Calculated properties

r2SCAN run on Ca2Sc2Ge2O [I4/mmm] finished: G = 55.0 GPa, Young's modulus (Y) = 132 GPa, Poisson's ratio = 0.20, D_calc = 3.82 g/cm^3, bulk modulus −V(∂P/∂V) = 72.3 GPa, A^U = 0.29
r2SCAN run on Fe2NiGaN [#123] finished: CIELAB lightness = 76, CIE 1976 a* coordinate = 0.00, CIE 1976 b* coordinate = 4, C* value in CIELAB color space = 4
r2SCAN run on Sc5Zr4 [#139] finished: volume per atom = 24.2 Å³/atom
r2SCAN run on RuS3O9 [#9] finished: Pugh ratio (K/G) = 1.49, longitudinal sound velocity vL = 4.20 km/s, S-wave velocity VS = 2.50 km/s, average elastic wave velocity vm = 2.77 km/s, characteristic Debye temperature Θ = 345 K, minimum lattice thermal conductivity = 0.90 W/(m K)
r2SCAN+rVV10 run on Pb2Pa2Se7 [Imm2] finished: volume per atom = 25.8 Å³/atom
r2SCAN+rVV10 shifted to the HSE06 gap run on KPbTbCl6 [#163] finished: refractive index perpendicular to the c axis at 589 nm = 1.83, refractive index along the c axis at 589 nm = 1.77
r2SCAN run on Ti4V2Mo [#166] finished: Drude plasma energy ħΩ_p = 2.95 eV, root mean square (RMS) electron velocity on the Fermi surface = 3.04 ×10⁵ m/s, product of resistivity and mean free path = 18.5 ×10⁻¹⁶ Ω m², plasma frequency along the direction where it is lowest = 2.88 eV, largest principal plasma frequency = 3.10 eV, ρλ product along the best axis = 17.8 ×10⁻¹⁶ Ω m²
r2SCAN+rVV10 run on SrCa8As6 [#148] finished: conduction-band effective mass = 1.00 m0